Simulation summary

crystal, system, method, remark, energy relative to the polar o-phase (Pca2_1) [meV per formula unit]
"tetragonal (P42/nmc) ZrO2 co-doped with Gd on 12.5% and Ge on 6.25% of the cation sites, with compensating vacancies on 3.12% of the O sites", "cell and ions relaxed to zero stress, single Zr26Gd4Ge2O62 SQS cell", GGA-PBEsol, the same calculation in r2SCAN+rVV10 missed its lab check; the polar phase is strongly distorted, -48.7